{"compound": "rhombohedral AgMo2Na3O8", "space_group": "R-3m", "method": "DFT (r2SCAN)", "bulk modulus B_0 [GPa]": 64}
{"compound": "triclinic EuIIn15Se16Te7", "space_group": "P1", "method": "r²SCANh", "formation energy [eV per atom]": -0.72}
{"compound": "cubic AlO3Y", "space_group": "Ia-3", "method": "DFT (r2SCAN)", "crystallographic density D_x [g/cc]": 4.67, "decomposition energy ΔE_d (compound minus competing phases) [meV atom⁻¹]": 49, "cohesion energy [eV per atom]": 6.83, "measured": "AlO3Y (orthorhombic perovskite, Pnma): density = 5.35 g/cm³"}
{"compound": "BaHf(BO3)2", "space_group": "R-3", "method": "hybrid DFT (HSE06)", "calculated direct band gap [eV]": 6.59}